DFT results

Ac4O4Br3Cl (I4mm, no. 107) / MACE-MPA-0 (machine-learned potential) / volume 23.0 A^3/atom
PtAuCuIn (I-4m2) / r2SCAN+SOC / volume 16.0 A^3/atom
La2Rh4NiAs3 (C222, no. 21) / mBEEF / electronic density of states near the Fermi level (within about 0.4 eV) 0.636 states/eV per atom / spin polarisation in the vicinity of the Fermi level -15.62 % / largest local magnetic moment (spin contribution) 0.695 μB
Sr3GeO (Pnma), (001) surface, 10.6 Å film / MACE-MPA-0 (machine-learned potential) / surface energy σ 0.51 J/m²
Cr7Se8 (C2/m, no. 12), Se-site Br (site 1 of 3), 1 of 16 replaced / hybrid DFT (HSE06) / total spin moment m_s of the cell 7.097 μB / largest local magnetic moment (spin contribution) 3.572 μB
Sc3PdGaSn (I4/mmm, no. 139) / hybrid DFT (HSE06) / volume 20.0 A^3/atom
Sr4RhAg2, (110)-oriented slab, thickness: approx. 13 Å, indexing: ordered cell, substitution: Ca for outermost Sr / DFT-PBEsol / electron work function 2.83 eV
Pt6AgSn (P4/mmm), Li substituting for Ag, 1 in 4 / mBEEF / electronic density of states near the Fermi level (within about 0.4 eV) 0.783 states/eV per atom
ZrNb3C3 (R3m, no. 160) / DFT (r2SCAN) / ΔH_f -0.66 eV/atom
LaTa3O9 (Pnma, no. 62), neutral vacant O site (site 4 of 6), 52-site supercell, all Δμ = 0 relative to the elemental phases / DFT (r2SCAN) / E_f 5.62 eV
LaScGeO5 (C2/c) / MACE-MPA-0+D3(BJ) (machine-learned potential) / ΔH_f -3.11 eV/atom
V3Ir (Fm-3m, no. 225), neutral vacant Ir site, supercell of 32 atoms / r2SCAN+SOC / electronic density of states near the Fermi level (within about 0.4 eV) 0.699 states/eV per atom
Ti3VZnAlC2 (Cm, no. 8) / hybrid DFT (HSE06) (remark: doubtful: it includes the strain energy of another functional's geometry) / ΔH_f -0.71 eV/atom
TaRhNi4 (F-43m, no. 216), neutral vacant Rh site, supercell of 24 atoms / MVS / electronic density of states near the Fermi level (within about 0.4 eV) 1.080 states/eV per atom
BaSr2V3O9 (P-3m1, no. 164) / DFT-PBEsol / ΔH_f -2.85 eV/atom
Pb2HgS2I2(010) surface (C2/m, no. 12), slab thickness = 6.6 Å / HISS / calculated minimum direct band gap 2.985 eV
Pd8SbSe2 (C2/m, no. 12) / PET-MAD-S 1.6 (machine-learned potential) / ΔH_f -0.28 eV/atom
Bi2Si3O9 (P63/m, no. 176), Bi-site Er, 1 of 4 replaced / SevenNet-0 (machine-learned potential) / ΔE_sub -5.75 eV
Ba3NiGe2O8 (P-3m1, no. 164), Ge-site Ga, 1 of 4 replaced / DFT-PBEsol / total spin moment m_s of the cell 3.097 μB / largest local magnetic moment (spin contribution) 1.619 μB
UPt2Si2 (Fmmm, no. 69) / BEEF-vdW / largest local magnetic moment (spin contribution) 2.262 μB [measured: UPt2Si2 (P4/nmm): ordered moment = 1.67 μB (for U)]
Cu3Au-type Pt3In, Pt-site Ge, 1 of 24 replaced / hybrid DFT (HSE06) / electronic density of states near the Fermi level (within about 0.4 eV) 0.390 states/eV per atom
RbNaS(100) surface (P4/nmm, no. 129), slab thickness = 9.3 Å / DFT-PBEsol / surface energy σ 0.37 J/m²
CoPd3Ni3 (R3m) / EAM (force field) (remark: without LO-TO splitting) / highest-frequency Γ mode without LO–TO splitting 286 cm⁻¹
Ru2CoNi(11-20) surface (P-6m2, no. 187), slab thickness = 5.2 Å / hybrid DFT (HSE06) (remark: doubtful) / electron work function 4.38 eV
ordered Sn0.2Si0.8 (Cm, no. 8), Si-site B (site 2 of 5), 1 of 24 replaced / PET-MAD-S 1.6 (machine-learned potential) / ΔE_sub 0.60 eV
Cu3AuIn5Sn3 (Cm, no. 8) / hybrid DFT (HSE06) / electronic density of states near the Fermi level (within about 0.4 eV) 0.295 states/eV per atom / ΔH_mix relative to Au4In5Sn3 (I-42m) and Cu4In5Sn3 (I-42m) 3.348 meV/atom
Ta5Ru, (010)-oriented slab, roughly 14 Å in thickness, a {110} face of the cubic parent, outermost tantalum substituted with niobium / DFT (r2SCAN) / electronic density of states near the Fermi level (within about 0.2 eV) 0.857 states/eV per atom
SrPdAuAs2(100) surface (P4/nmm, no. 129), slab thickness = 6.7 Å / hybrid DFT (HSE06) (remark: doubtful: it includes the strain energy of another functional's geometry) / surface energy σ 0.79 J/m²
In3Ga3As4Sb2 (Pmm2), neutral Sb-on-Ga antisite (site 3 of 3), 24-atom cell / DFT-PBEsol / calculated electronic gap between occupied and empty levels 0.000 eV
Mg4Pt5Al (P4/mmm), Ga substituting for Al, 1 in 4 / DFT (r2SCAN) / electronic density of states near the Fermi level (within about 0.4 eV) 0.232 states/eV per atom
TaNb2, (001)-oriented slab, film thickness ~10 Å / DFT (LDA) / calculated band gap 0.00 eV
CsLaTe2 (R-3m), (11-20) surface, 11.7 Å film / r2SCAN+D3(BJ)-ATM / surface energy σ 0.52 J/m²